According to r2SCAN ΔSCF, an O atom (neighbours Ga at 1.80 Å (which has 4 O), In at 2.06 Å (4 O), Zn at 2.06 Å (5 O); 3.22 Å from the defect) at an O vacancy (charge 0; the missing O was bonded to 3 In and 1 Ga; nearest metals Ga at 1.6 Å, In at 1.8 Å, In at 2.4 Å, In at 2.7 Å and In at 3.4 Å) in amorphous In-Ga-Zn oxide (In:Ga:Zn = 3:1:1) (remark: not checked against measurements; a learned potential made the glass) has a core-level O 1s binding-energy shift (relative to its element's mean in the defect-free film) of -0.10 eV.
According to rev-vdW-DF2//r2SCAN+rVV10, the etch reaction HfF4(s) + HCOOH(g) → HfF3(HCOO)(g) + HF(g) of bulk solid HfF4 (C2/c) (remark: only r2SCAN+rVV10 has a lab check's verdict) has an overall reaction energy per atom removed of 2.23 eV.
According to PBE0-D3(BJ), the gas-phase reaction Li(OiPr) → Li(OH) + propene (remark: not checked against measurements) has a reaction enthalpy at 298 K of 73.9 kJ/mol and a reaction entropy at 298 K and 1 bar of 154 J/(mol K).
At the r2SCAN on HSE06 geometries level, the Cu_Zr defect in m-ZrO2 (charge -2, spin 1/2, about C1 symmetry, nucleus: O with 1 Cu at 1.96 Å and 3 Zr at 2.13 to 2.25 Å, 1.96 Å from the atom with the most spin) shows a quadrupole coupling eQVzz/h of ¹⁷O of -1.68 MHz and a net spin on the atom (in its Voronoi cell) of 0.059 electrons.
At the transition-state theory on optB88-vdW//r2SCAN+rVV10 level, the reaction O-[C3H9Si]* + HfCl4 → O-HfCl3* + [C3H9Si]Cl at a full inhibitor layer of (dimethylamino)trimethylsilane (bound by SiMe3(NMe2) + H* → SiC3H9* + C2H7N; 2.7 per nm²), less one molecule per cell, on Mo native oxide, modeled as a-MoO3 with 4.1 OH/nm² (cell footprint 1.46 nm², gas pressure set to 10 Pa) (remark: not checked against measurements; one patch of a glass that a learned potential made; with estimated vibrations) shows a log10 of the rate constant of the reaction from the adsorbed state in s⁻¹ (250 °C) of -4.0.
According to rev-vdW-DF2, the reaction Si2H6* → 2 SiH3* on Mo(110) precovered with 10.7 F per nm² (1.12 nm² cell) (remark: this method missed its lab check on clean surfaces' barriers; the layer has a lower arrangement that the search missed; any barrier to entering the layer is left out; only an estimate, as no saddle converged; further bonds break past the saddle) has an energy of the transition state relative to the gas-phase reactant of -0.37 eV.
At the PBEsol level, polar orthorhombic (Pca21) HfO2 with Y on 6.25% of the cation sites and Nb on 6.25% of the cation sites (stress-free, one quasi-random Hf28Y2Nb2O64 cell, uniform polarization reversal with the polar and spacer layers swapping roles) (remark: not checked against measurements) shows an energy of the reversed state relative to the start, with the dopants left in place of -1.4 meV per formula unit and a spontaneous polarization (half the charge switched along c) of 54.1 μC/cm².
At the r2SCAN-D4//ωB97X-D3(BJ) level, the gas-phase dissociative ionization e⁻ + Fe(CO)4(CNMe) → Fe(CO)4 + CNMe⁺ + 2 e⁻ (CNMe: methyl isocyanide) (remark: the double hybrid and the other functionals disagree; a ground state's spin is unsure) shows a thermochemical threshold energy at 0 K of 13.13 eV.